DFT results

- Pb₄CdTeSe₄ [I4/m]: GGA-PBEsol (remark: doubtful: the cell and its end members may not have kept one structure) ΔE_mix vs. I4/m Pb₄CdTe₅ and I4/m Pb₄CdSe₅ 10.10 meV per atom
- Pb₄CdTe₃Se₂ [C2/m]: GGA-PBEsol (remark: doubtful: the cell and its end members may not have kept one structure) ΔE_mix vs. I4/m Pb₄CdTe₅ and I4/m Pb₄CdSe₅ 16.86 meV per atom